Simulation summary

RPBE//rev-vdW-DF2 run on MoCl5* + SiH3* -> MoCl4* + SiH3Cl* on Si-terminated Mo3Si (110) (remark: close to its periodic image, so may depend on the cell's size) finished: reaction barrier referenced to the separately adsorbed reactants = 1.21 eV
r2SCAN+rVV10//rev-vdW-DF2 run on H2* + Cl* → HCl* + H* on RhAl (110), mixed Al–Rh terminated surface (remark: the same calculation in rev-vdW-DF2 missed its lab check) finished: reaction barrier referenced to the separately adsorbed reactants = 1.51 eV
RPBE//rev-vdW-DF2 run on the reaction C2H5* + O* → C2H4* + OH* on Mo(110) finished: reaction barrier referenced to the separately adsorbed reactants = 1.32 eV
r2SCAN+rVV10//rev-vdW-DF2 run on the reaction Ru(cymene)(tmm)* + O* → Ru(cyclo[C(CH(CH3)2)CHCHC(CH2)CHCH])(tmm)* + OH* on Ru(0001), cymene: p-cymene, tmm: trimethylenemethane (remark: the same calculation in rev-vdW-DF2 missed its lab check) finished: reaction barrier referenced to the separately adsorbed reactants = 1.49 eV